First-principles data

* EuHSbZn [P4/nmm]: r2SCAN ρ 7.10 g/cm³, formation energy with respect to competing phases -20 meV/atom, atomisation energy per atom 2.79 eV atom⁻¹, electronic DOS g(EF) 0.17 per eV per atom
* HfTiCr2Ge2 [P-62m]: r2SCAN ρ 8.35 g/cm³, formation energy with respect to competing phases 40 meV/atom, atomisation energy per atom 4.75 eV atom⁻¹, electronic DOS g(EF) 0.43 per eV per atom